With PBEsol, we obtain for TaSiC2 (space group #186) (+2.25% biaxial strain parallel to (0001)) an out-of-plane strain normal to (0001) of -1.224 %.
With PBE, we obtain for ordered Mg0.5Zn0.5S0.5Se0.5 (space group #156) (+1% biaxial strain parallel to (0001)) an out-of-plane strain normal to (0001) of -0.696 %.
Calculations on CuNi (space group #187) (-1% biaxial strain parallel to (0001)) with PBEsol (remark: doubtful) yield an out-of-plane strain normal to (0001) of 0.666 %.
With LDA, we obtain for PtNiF6 (space group #148) (+1.5% biaxial strain parallel to (0001)) an out-of-plane strain normal to (0001) of -1.436 %.
With PBEsol, we obtain for Cu3NiPt (space group #160) (+3% biaxial strain parallel to (0001)) an out-of-plane strain normal to (0001) of -2.254 %.
Calculations on Ta3SnS6 (space group P63/mcm) (-3% biaxial strain in the (0001) plane) with PBE yield an out-of-plane strain normal to (0001) of 1.495 %.
Calculations on ordered K0.8Na0.2Cl (space group #166) (+2.4% biaxial strain parallel to (0001)) with PBE yield an out-of-plane strain normal to (0001) of -2.181 %.
Calculations on GeSi2 (space group #164) (-1% biaxial strain parallel to (0001)) with PBEsol yield an out-of-plane strain normal to (0001) of 0.428 %.